Computed values

orthorhombic La5GeBi2 (space group Pnma, No. 62)
functional: r²SCAN+rVV10
nearest neighbours (La–Ge): 3.02 Å
nearest neighbours (La–Bi): 3.37 Å

monoclinic Ca2MgGa3 (space group Cm, No. 8)
functional: r²SCAN
nearest neighbours (Ga–Ga): 2.60 Å
nearest neighbours (Mg–Ga): 2.70 Å
nearest neighbours (Ca–Ga): 3.12 Å

LaNi3Cu2 (space group Cmmm)
functional: r²SCAN
nearest neighbours (Ni–Ni): 2.42 Å
nearest neighbours (Ni–Cu): 2.49 Å
nearest neighbours (La–Ni): 2.85 Å

monoclinic Tl3AtF2 (space group P21/m, No. 11)
functional: r²SCAN+rVV10
nearest neighbours (Tl–F): 2.45 Å
nearest neighbours (Tl–At): 3.51 Å

orthorhombic TaAsPCl13 (space group Cmc21, No. 36)
functional: r²SCAN+rVV10
nearest neighbours (P–Cl): 1.95 Å
nearest neighbours (As–Cl): 2.19 Å
nearest neighbours (Ta–Cl): 2.34 Å

monoclinic Ba2AuSi2 (space group C2/m, No. 12)
functional: r²SCAN
nearest neighbours (Si–Si): 2.34 Å
nearest neighbours (Au–Si): 2.59 Å
nearest neighbours (Ba–Si): 3.30 Å

monoclinic La2MoN4 (space group P21/c, No. 14)
functional: r²SCAN
nearest neighbours (Mo–N): 1.82 Å
nearest neighbours (La–N): 2.38 Å

orthorhombic CaYNi (space group Cmcm, No. 63)
functional: r²SCAN
nearest neighbours (Ni–Ni): 2.47 Å
nearest neighbours (Y–Ni): 2.84 Å
nearest neighbours (Ca–Ni): 3.28 Å